r²SCAN predicts that Ca3ScAlSb4 [No. 12] has a mean atomic volume of 28.8 Å3/atom. r2SCAN+U gives Co2IrO4 [C2/m] a maximum local magnetic moment of 2.64 Bohr magnetons, a μ_0M_s of 0.15 T and an energy of the lowest non-ferromagnetic order relative to the ferromagnetic state of -44 meV per magnetic atom. r²SCAN predicts that Ba2Sb2Te5 [No. 62] has an E_f of -0.98 eV per atom. r²SCAN predicts that Sr2YBiSe5 [No. 36] has a calculated direct band gap of 2.22 eV. r2SCANh predicts that VO(PO4) (vanadyl phosphate) [No. 63] has a calculated electronic band gap of 1.55 eV. r²SCAN gives LuV2Fe10 [Immm] a mean atomic volume of 13.2 Å3/atom. PET-OMat, harmonic, on a structure that the potential relaxed and DFT didn't gives CoPb [No. 129] a wavenumber of the lowest-lying q = 0 optical phonon computed with an ML potential (negative for an unstable mode) of 8 cm^-1, a highest zone-centre mode wavenumber from an ML force field neglecting LO/TO splitting of 257 cm^-1, a lowest vibrational wavenumber among modes that double the unit cell (machine-learned force field, negative when imaginary) of 4 cm^-1, an imaginary soft-mode frequency from an ML potential (most negative value, 0 if none) of 0 cm^-1, a maximum phonon frequency (machine-learning potential) of 265 cm^-1 and an average phonon frequency from a machine-learning interatomic potential of 116 cm^-1. r²SCAN gives Fe2Co13 [No. 2] a compression modulus of 205 GPa. HSE06 gives MnO (manganese(II) oxide) [No. 166] a calculated direct band gap of 3.06 eV, a crystal density of 5.41 g/cm^3 and an energy above the lowest-energy combination of other phases of 65 meV per atom. When MnO (cubic, Fm-3m) is measured, the density is 5.37 g/cm³ (298 K). HSE06 predicts that La4CuTi2O11 [No. 123] has a maximum local magnetic moment of 0.68 Bohr magnetons, a μ_0M_s of 0.00 T and an energy of the lowest non-ferromagnetic order relative to the ferromagnetic state of -195 meV per magnetic atom. r²SCAN gives YAl(BO3)2 [No. 148] a crystal density of 3.98 g/cm^3, an energy above the lowest-energy combination of other phases of 17 meV per atom and an atomisation energy per atom of 6.88 eV per atom. r2SCAN+rVV10 gives BiScSnO5 [C2/c] a crystal density of 7.19 g/cm^3, an energy above the lowest-energy combination of other phases of 92 meV per atom and an atomisation energy per atom of 5.37 eV per atom.